Calculated properties

intermetallic Ta2NiAl3 (P63/mmc, No. 194), (10-10) surface plane, 13.2 Å film by EAM (force field) => surface energy per unit area 1.4 J/m2
Ti3Ni3Ge2Si (P-62m, No. 189), (10-10) surface plane, 16.0 Å film by r2SCAN => surface energy per unit area 2.4 J/m2
molybdenum vanadium oxide Mo2VO6 (P42/mnm, No. 136), (001) surface plane, 4.2 Å film by BEEF-vdW (remark: doubtful: it includes the strain energy of another functional's geometry) => surface energy per unit area 1.4 J/m2
orthorhombic-I HfO2, (010) surface plane, 15.0 Å film by PET-OMAD-S (machine-learned potential) => surface energy per unit area 1.9 J/m2
In2HfSiO7 (Cm, No. 8), (010) surface plane, 8.8 Å film by SevenNet-l3i5+D3(BJ) (machine-learned potential) => surface energy per unit area 1.2 J/m2
beryllium zinc selenide BeZnSe2 (Pmc21, No. 26), (010) surface plane, 19.8 Å film by r2SCAN+D3(BJ) => surface energy per unit area 0.6 J/m2
MgNiP (P4/nmm), (100) surface, 9.4 Å film by MACE-MPA-0 (machine-learned potential) => surface energy per unit area 0.9 J/m2
V4AlC2P (P-6m2, No. 187), (11-20) surface plane, 4.4 Å film by HSE06 (remark: doubtful: it includes the strain energy of another functional's geometry) => surface energy per unit area 2.7 J/m2
Y3ScAg2 (P4/mmm), (101) surface, 17.0 Å film by LDA (remark: doubtful: it includes the strain energy of another functional's geometry) => surface energy per unit area 1.3 J/m2
scandium indium gallium nitride ScIn2GaN4 (C2/m, No. 12), (010) surface plane, 8.0 Å film by LDA (VWN) (remark: doubtful: it includes the strain energy of another functional's geometry) => surface energy per unit area 2.2 J/m2
ScMoC2 (P63/mmc), (11-20) surface, 4.7 Å film by r2SCAN+rVV10 => surface energy per unit area 3.1 J/m2
HfTaC2 (P4/nmm), (110) surface, 4.5 Å film by HSE06 (remark: doubtful: it includes the strain energy of another functional's geometry) => surface energy per unit area 1.9 J/m2
cesium rubidium fluoride CsRb4F5 (C2/m, No. 12), (100) surface plane, 11.6 Å film by PBEsol => surface energy per unit area 0.4 J/m2
beta-YF3-type GdF3, (010) surface plane, 10.4 Å film by SevenNet-l3i5 (machine-learned potential) => surface energy per unit area 0.5 J/m2
Fe2CoNi4 (I4/mmm), (110) surface, 3.5 Å film by r2SCAN => surface energy per unit area 2.4 J/m2
HgZn3STe3 (Amm2, No. 38), (010) surface plane, 8.5 Å film by r2SCAN+rVV10 => surface energy per unit area 0.5 J/m2
Nb4GaC2P (P-6m2, No. 187), (11-20) surface plane, 6.4 Å film by PBEsol => surface energy per unit area 2.7 J/m2
SiC (Amm2, No. 38), (010) surface plane, 15.7 Å film by HSE06 (remark: doubtful: it includes the strain energy of another functional's geometry) => surface energy per unit area 2.6 J/m2 [observed: SiC (hexagonal, P63mc): mean surface energy = 3 J/m²]
intermetallic Ca2AuGa (P4/mmm, No. 123), (110) surface plane, 5.0 Å film by LDA (remark: doubtful: it includes the strain energy of another functional's geometry) => surface energy per unit area 0.9 J/m2
strontium aluminum telluride SrAl2Te4 (I422, No. 97), (100) surface plane, 4.1 Å film by r2SCAN => surface energy per unit area 0.2 J/m2
RhAsS (P213, No. 198), (110) surface plane, 8.1 Å film by r2SCAN+D3(BJ)-ATM => surface energy per unit area 1.9 J/m2
SrPd2In (R-3m), (11-20) surface, 11.5 Å film by r2SCAN => surface energy per unit area 1.0 J/m2
WAlO4 (Cmmm), (010) surface, 10.0 Å film by LDA (remark: doubtful: it includes the strain energy of another functional's geometry) => surface energy per unit area 1.3 J/m2
Ni3GeSe4 (I-42m), (100) surface, 13.4 Å film by vdW-DF-cx (remark: doubtful: it includes the strain energy of another functional's geometry) => surface energy per unit area 0.7 J/m2
TiSiSb (P4/nmm, No. 129), (100) surface plane, 5.4 Å film by PET-OMAD-S (machine-learned potential) => surface energy per unit area 1.6 J/m2
UPb2TeO8 (P21/c, No. 14), (001) surface plane, 11.9 Å film by HISS (remark: doubtful: it includes the strain energy of another functional's geometry) => surface energy per unit area 0.6 J/m2
intermetallic CoCuInBi (Pmc21, No. 26), (110) surface plane, 6.4 Å film by PBEsol => surface energy per unit area 0.6 J/m2
cadmium zinc sulfide CdZnS2 (Pmn21, No. 31), (100) surface plane, 5.9 Å film by PBEsol => surface energy per unit area 0.4 J/m2
Mg2Pb3S4Se (R-3m, No. 166), (11-20) surface plane, 6.0 Å film by optPBE-vdW (remark: doubtful: it includes the strain energy of another functional's geometry) => surface energy per unit area 0.7 J/m2
intermetallic RuCo2Ni2 (C2/m, No. 12), (100) surface plane, 3.6 Å film by AM05 (remark: doubtful: it includes the strain energy of another functional's geometry) => surface energy per unit area 3.0 J/m2
intermetallic Pt4Ni (I4/m, No. 87), (110) surface plane, 4.3 Å film by r2SCAN => surface energy per unit area 2.3 J/m2
ZrCr6Ge6 (P6/mmm), (10-11) surface, 11.5 Å film by r2SCAN+rVV10 (remark: doubtful: it includes the strain energy of another functional's geometry) => surface energy per unit area 2.1 J/m2